When P at the Σ17 (530)[001] STGB in bcc Mo (one solute atom per 0.87 nm²) is calculated with GGA-PBEsol (remark: only its sign in r2SCAN was checked against measurements), the Rice-Wang embrittlement energy per solute atom, signed negative for embrittlers and positive for cohesion enhancers, solute at its lowest-energy site on either fracture surface is -1.41 eV.